monoclinic TiVAs2 (P21/m), spin-unpolarized
functional: r²SCAN
V/N: 16.4 Å3/atom